Cs2BrClF2 [I4mm, tetragonal], neutral bromine vacancy, 30 atoms per supercell by AM05 => net spin moment of the cell 1 μB, largest spin moment on one atom 0.645 μB